Calculated properties

compound  theory  remark  segregation energy from its most stable site in bulk Al (negative if bound) [eV]
Ni diffusion along the Σ3(111)[11̄0] symmetric tilt GB in fcc Al  DFT (PBEsol)  the same calculation in r2SCAN missed its lab check  0.00